DFT results

We ran DFT (r2SCAN) on the (111) surface of Pd6Hg2B (space group Fm-3m) and found that its surface energy is 1.15 J/m².
We ran DFT (r2SCAN) on Mo13As2 (space group No. 139) and found that its density ρ is 9.83 g/cm³, its formation energy with respect to competing phases is 81 meV per atom, its cohesion energy is 5.28 eV/atom and its electronic density of states at the Fermi level N(E_F) is 0.55 per eV per atom.
When CsCl-type zirconium cobalt is calculated with DFT (r2SCAN), the density ρ is 7.54 g/cm³, the formation energy with respect to competing phases is -128 meV per atom, the cohesion energy is 5.53 eV/atom and the electronic density of states at the Fermi level N(E_F) is 0.52 per eV per atom. In experiments on it, the density is 7.7 g/cm³.
When ZnInAl2AsSe4 (space group No. 1) is calculated with r2SCAN+rVV10, the modulus of rigidity (G) is 26 GPa and the Young's modulus is 65 GPa.